With DFT-r2SCAN, we obtain for Na2CoFe2O5 (P2_1, No. 4) a maximum atomic magnetic moment μ_max of 3.50 μ_B, a Js of 0.00 T and a min(E_non-FM) − EFM of -257 meV per magnetic atom.
Calculations on Sn2SeS (P21/m) with r2SCAN+rVV10 yield a calculated bandgap energy of 0.8 eV.
With DFT-PBE, we obtain for U3HfSb5 (P63/mcm) a maximum atomic magnetic moment μ_max of 2.34 μ_B, a Js of 0.40 T, a magnitude of the spin polarization at the Fermi level of 92 % and a min(E_non-FM) − EFM of 33 meV per magnetic atom.
Calculations on KYS2 (R-3m) with DFT-r2SCAN yield a calculated density of 3.08 g cm⁻³, a ΔE vs. competing phases of -210 meV atom⁻¹ and a crystal binding energy relative to isolated atoms of 4.91 eV atom⁻¹.
Calculations on Fr2CoO3 (C2/m, No. 12) with r2SCAN+U yield a calculated density of 6.56 g cm⁻³ and a ΔE vs. competing phases of 12 meV atom⁻¹.
Calculations on potassium metaantimonate (KSbO3) (R-3, No. 148) with optB86b-vdW yield a calculated bandgap energy of 2.8 eV.
Calculations on molybdenum(IV) fluoride (MoF4) (Cmmm, No. 65) with r2SCAN+U yield a calculated direct band gap of 2.94 eV.
Calculations on Ca2NiMnO6 (P2_1/c, No. 14) with DFT-PBE yield a mean atomic volume of 10 A^3/atom.